DFT results

[r2SCAN+U] Li4MnNbW2O12 [P1]: Mn 3d electron count per atom (filled states) = 4.9, centre of gravity of the occupied Mn 3d states with respect to the top of the valence band = -3.61 eV, Nb 4d electron count per atom (filled states) = 2.5, centre of gravity of the occupied Nb 4d states with respect to the top of the valence band = -4.83 eV, W 5d electron count per atom (filled states) = 3.0, centre of gravity of the occupied W 5d states with respect to the top of the valence band = -5.15 eV
[r2SCAN+rVV10 shifted to the HSE06 gap] CsTlPaBr6 [P-31c]: long-wavelength refractive index = 1.77, electronic dielectric constant = 3.12, RI at 589 nm = 1.80, Δn(λ → ∞) = 0.045, birefringence at 589 nm = 0.049, Abbe value = 33
[r2SCAN+rVV10] Y5Bi4S [I4/m]: computed electronic band gap = 0.0 eV
[DFT-r2SCAN] TiNb2Rh [P4mm]: cell volume per atom = 16 Å³ per atom